{"formula": "Hf2ZrCo3", "sg": "P4/mmm", "case": "(110) surface, 4.4 Å film", "xc": "HSE", "remark": "doubtful", "work function [eV]": 4.02}